Calculated properties

Compound & Space group & Case & Method & Remark & Result & experimental value \\
\hline
ScCoSn₄ & Fmmm, no. 69 & point defect Fe(Co), 1 out of 4 & HSE12s & doubtful: the cell isn't fully relaxed & density of states within about 0.4 eV of the Fermi level 0.430 states/eV per atom; spin polarisation near the Fermi level 10.76 %; net spin moment of the cell 8.521 μB; largest spin moment on one atom 3.357 μB & - \\
La2Ir4InGa3 & P-4m2 & - & OFR2 & doubtful: it includes the strain energy of another functional's geometry & energy of formation -0.72 eV per atom & - \\
antifluorite Mg₂Ge & Fm3̄m, no. 225 & (111) face, film 3.7 angstroms in thickness & GGA-PBEsol & - & calculated band gap 0.65 eV & bulk Mg2Ge (CaF2 type, Fm-3m): band gap = 0.57 eV (indirect, optical) \\
WO2 & Fm-3m & (111) surface, 14.1 Å film & r²SCAN & - & density of states within about 0.2 eV of the Fermi level 1.340 states/eV per atom & - \\
Rb₂CaZn₂Se₃S & Cm, no. 8 & - & SevenNet-0 (machine-learned potential) & - & energy of formation -1.21 eV per atom & - \\
SrRu2SiP & I4mm & - & r2SCAN+D3(BJ)-ATM & - & volume 17.7 Å³ per atom & - \\
Te & P212121 & (010) surface, 8.5 Å film & PET-OMAD-S (machine-learned potential) & - & surface energy 0.14 J/m² & - \\
Sr₂Pd₃CuZn₄ & P4̄m2, no. 115 & - & optB88-vdW & doubtful: it includes the strain energy of another functional's geometry & energy of formation -0.51 eV per atom & - \\
KNa₂GaH₆ & Fm3̄m, no. 225 & - & SG4 & - & mean electronic relative permittivity 3.587; long-wavelength refractive index (mean over directions) 1.894; birefringence (extraordinary less ordinary index) 0.000 & - \\
Hf₄Ti₃C₃N₄ & R3m, no. 160 & - & r²SCAN & - & lattice constant a 3.162 Å; lattice constant c 53.80 Å & - \\
Zr6Zn5In & Immm & (001) surface, 19.6 Å film & SevenNet-l3i5 (machine-learned potential) & - & surface energy 1.18 J/m² & - \\
MnRhAs & P6₃mc, no. 186 & neutral point defect As(Mn), periodic cell with 36 atoms & PBEsol+DMFT & - & largest lasting moment of a d shell in the paramagnet 3.659 μB; largest instantaneous moment of a d shell 3.791 μB & - \\